First-principles data

| formula | symmetry | functional | result |
|---|---|---|---|
| SbAsTe3 | C2/m | r²SCAN+rVV10 | mean electron effective mass 0.21 electron masses |
| GaTi2V2S8 | Imm2 | DFT-r2SCAN | nearest neighbours (Ga–S) 2.30 Å; nearest neighbours (Ti–S) 2.31 Å; nearest neighbours (V–S) 2.36 Å |
| C6H18HgMnN4Sb2Se5 | P-1 | r²SCAN+rVV10 | mean electron effective mass 0.70 electron masses |
| intermetallic CeRh | Cmcm | DFT-r2SCAN | permittivity at 633 nm (ε1) 8.2; permittivity at 633 nm (ε2) 24 |
| CeOBr2 | P2_1/m | r²SCAN+rVV10 shifted to the HSE06 gap | refractive index at 589 nm (at 5° from c) 2.79; refractive index at 589 nm (nearly perpendicular to the bc plane) 3.07; refractive index at 589 nm (along b) 3.14 |
| intermetallic Ti4InBi | Cmmm | DFT-r2SCAN | interband ε2 (0.5 eV) 35; interband ε2 (0.75 eV) 35; interband ε2 (1 eV) 39; interband ε2 (1.25 eV) 39; interband ε2 (1.5 eV) 27; interband ε2 (2 eV) 21 |
| silver platinum selenide AgPt2Se3 | P-3m1 | DFT-r2SCAN | gap slope with pressure -39.6 meV/GPa; theoretical gap slope with log volume 2.35 eV; theoretical least direct gap slope with log volume 3.01 eV; hydrostatic bulk modulus 59.4 GPa |
| Pb2CaTeO6 | P2_1/c | r²SCAN shifted to the HSE06 gap + SOC | refractive index at 589 nm (along b) 2.24; refractive index at 589 nm (at 21° from c) 2.26; refractive index at 589 nm (at 14° from a) 2.30 |
| LaAg2SnSe4 | P2/m | r²SCAN+rVV10 | volume 24.3 Å³ per atom |
| intermetallic La4TiSn8 | Pmm2 | DFT-r2SCAN | electrons per atom (filled shells, Sn 5s) 1.4; band centre from the Fermi level (filled shells, Sn 5s) -7.09 eV; electrons per atom (filled shells, Sn 5p) 2.6; band centre from the Fermi level (filled shells, Sn 5p) -2.12 eV |
| rubidium sodium gallium iodide RbNa2GaI4 | P2/m | DFT-HSE06 | theoretical least direct gap 3.71 eV; theoretical band gap with spin-orbit coupling 3.53 eV; theoretical least direct gap with spin-orbit coupling 3.59 eV |
| intermetallic Y2Pt4Ga5 | Fmmm | DFT-r2SCAN | electrons per atom (filled shells, Ga 4p) 2.3; band centre from the Fermi level (filled shells, Ga 4p) -4.07 eV |
| Y3NiGa3Sn2 | P-62m | DFT-r2SCAN | theoretical band gap with spin-orbit coupling 0.00 eV |
| intermetallic TiCoNiSn | F-43m | DFT-r2SCAN | mean Bader basin volume (Ti) 10.1 Å³; mean Bader basin volume (Co) 14.2 Å³; mean Bader basin volume (Ni) 14.1 Å³; mean Bader basin volume (Sn) 17.9 Å³ |
| intermetallic NbCrMnAl | F-43m | DFT-r2SCAN | site moments (Nb) -0.53 μB; site moments (Cr) 2.44 μB; site moments (Mn) 1.16 μB; site moments (Al) -0.05 μB |
| cesium uranium niobium oxide CsUNbO6 | P2_1/c | DFT-r2SCAN | mean electron effective mass 32.00 electron masses |